Calculated properties

Task: estimate the DFT (PBEsol) result for LaYRu2Ge2Si4 [Amm2, orthorhombic].
Answer: average volume per atom 18 A^3/atom

Q: What does DFT (PBEsol) give for Mg2GeSiSb4 [I-4, tetragonal]?
A: The hole effective mass (harmonic mean over directions) is 0.123 m₀, the G_VRH is 18.40 GPa, the E_VRH is 48.57 GPa, the C11 is 65.61 GPa and the C12 is 35.67 GPa.